Calculated properties

Formula	Space group	Method	Result
Ni2Si	Fm-3m	HSEsol	mean density of states in a window of roughly ±0.2 eV centred on EF 0.494 states/eV per atom; average band velocity magnitude at EF 6.680 10⁵ m/s
LaCoAl6	No. 123	PBEsol	mean density of states in a window of roughly ±0.2 eV centred on EF 0.416 states/eV per atom; Voigt–Reuss–Hill shear modulus 54.99 GPa; aggregate Young's modulus Y (VRH) 137.4 GPa; elastic stiffness coefficient c11 159.4 GPa; elastic stiffness coefficient c12 54.82 GPa; elastic stiffness coefficient c13 58.20 GPa